First-principles data

With optB86b-vdW on r²SCAN geometries, we obtain for Mg migration by the vacancy mechanism in RhAl [Pm-3m] (on Rh's site, paired with a vacancy of Rh) (remark: not checked against measurements) a solute–vacancy binding enthalpy at 0 K (positive when the pair is bound) of 0.20 eV.